First-principles data

Ga3PAs2 (space group Imm2, No. 44) by PBE+D4 (remark: doubtful: it includes the strain energy of another functional's geometry) => formation energy -0.32 eV/atom